Crystal & Space group & Case & Functional & Remark & Result & measured \\
\hline
(101)-oriented Bi$_{2}$O$_{2}$Se surface & I4/mmm & film thickness 3.7 Å & DFT (PBEsol) & - & E$_{vac}$ − E$_{CBM}$ 3.44 eV & - \\
(100)-oriented HfCoNiSi$_{2}$ surface & I$\bar{4}$m2 & film thickness 5.6 Å & PET-OMat-S (machine-learned potential) & - & γ$_{surf}$ 2.23 J m-2 & - \\
AlGaN2 & Pmn21 & - & r2SCAN meta-GGA & - & highest Γ-point phonon frequency of the simulation cell 733.8 1/cm & - \\
Mo3ReS8 & Pmm2 & neutral S vacancy (site 2 of 4), 24-atom cell, from the pure elements & rev-vdW-DF2 & - & defect formation energy 1.84 eV & - \\
2H-WTe2 & P63/mmc & - & rVV10 & - & formation energy 0.03 eV/atom & WTe2 (Pmn21): formation enthalpy -38 kJ/mol (single crystal, 298.15 K, fluorine combustion calorimetry) \\
InAs & - & (110) film, about 9 Å thick, with Sb for the outermost As & WC & - & ionization potential (IP) 4.39 eV & - \\
(100)-oriented Zn$_{2}$BVAs$_{4}$ surface & I$\bar{4}$ & film thickness 5.3 Å & DFT (PBEsol) & - & ionization potential (IP) 4.82 eV & - \\
Sb$_{2}$MnFeO$_{6}$ & R3 & - & PET-OMat-S (machine-learned potential) & not the ground state & highest Γ-point phonon frequency of the simulation cell 606.3 1/cm & - \\
Ge3Sb2Se6 & Cm & Sn substituting for Sb (site 1 of 2), 1 in 6 & r²SCAN+rVV10 & - & density of states within about 0.4 eV of the Fermi energy 0.127 states/eV per atom & - \\
WSiO$_{4}$ & I$\bar{4}$m2 & Al-for-W substitution, substituted fraction x = 1/4 & DFT-LDA & - & cell spin magnetic moment 1 μB; largest atomic spin magnetic moment 0.699 μB & - \\
(110)-oriented Pb$_{2}$TeS surface & P4/mmm & film thickness 12.6 Å & HSE06@PBE & - & ionization potential (IP) 4.76 eV & - \\
(11$\bar{2}$0)-oriented wurtzite SnC surface & - & 7.1 Å film with H-terminated surfaces & PBE0@PBE & - & calculated E$_{g}$ (direct) 4.300 eV & - \\
(100)-oriented HfSnO$_{4}$ surface & Cmmm & film thickness 6.7 Å & DFT (PBE) & doubtful: it includes the strain energy of another functional's geometry & γ$_{surf}$ 0.76 J m-2 & - \\
HfCl$_{4}$ & P$\bar{1}$ & Se-for-Cl substitution (2-fold site), substituted fraction x = 1/24 & HSE06@PBE & - & calculated widest DOS gap near the Fermi level E$_{F}$ 2.482 eV; calculated energy separation between the highest filled and lowest empty states 1.940 eV; cell spin magnetic moment 1 μB; largest atomic spin magnetic moment 0.352 μB & - \\
ZrV$_{3}$ & Fm$\bar{3}$m & - & DFT (PBE) & - & crystallographic density D$_{x}$ 6.489 g/cm^3; mean nearest-neighbour distance 2.727 angstrom; lattice parameter a 6.298 angstrom; average distance between V and its 8 nearest neighbours 2.727 angstrom; average distance between Zr and its 8 nearest neighbours 2.727 angstrom & - \\
LaCI & C2/m & 2D slab, 1-layer & PBE+D3(BJ) & - & cleavage energy 0.25 J m-2 & - \\
Al$_{4}$MgZnO$_{8}$ & F$\bar{4}$3m & - & DFT (PBE) & - & formation energy -2.81 eV/atom & - \\
TiSi$_{3}$C$_{4}$ & P3m1 & P-for-C substitution (site 4 of 4), substituted fraction x = 1/16 & DFT (PBE) & doubtful & cell spin magnetic moment 0.002 μB; largest atomic spin magnetic moment 0.000 μB & - \\
BN & I$\bar{4}$m2 & neutral B on the N site, (001)-oriented, in-plane biaxial strain of -2%, supercell size 32 atoms & r2SCAN meta-GGA & - & calculated widest DOS gap near the Fermi level E$_{F}$ 2.425 eV; calculated energy separation between the highest filled and lowest empty states 0.160 eV & undoped BN (phase not stated): band gap 6.4 eV (300 K, indirect) \\
GeSi$_{2}$C$_{2}$Sn & I$\bar{4}$m2 & neutral Ge on the Si site, simulation box of 30 atoms & DFT (PBEsol) & - & density of states within about 0.4 eV of the Fermi energy 0.163 states/eV per atom & - \\
Mg2Zn3O5 & R3m & neutral Mg interstitial, 30-atom cell, from the pure elements & r2SCAN meta-GGA & - & defect formation energy 0.83 eV & - \\
InAlP$_{2}$ & P$\bar{4}$m2 & Ga-for-Al substitution, substituted fraction x = 1/8 & r²SCAN+D4 & - & ΔE$_{sub}$ 0.50 eV & - \\
(11$\bar{2}$0)-oriented Ga$_{2}$Al$_{2}$P$_{3}$As surface & R3m & film thickness 9.8 Å & DFT (PBE) & - & mean nearest-neighbour distance 2.374 angstrom; distance between the top and bottom atomic planes of the slab 8.604 angstrom; shortest interatomic distance d$_{min}$ 2.334 angstrom & - \\
(100)-oriented HfGeO$_{4}$ surface & Cmmm & film thickness 13.2 Å & BLYP & - & E$_{vac}$ − E$_{CBM}$ 6.62 eV & - \\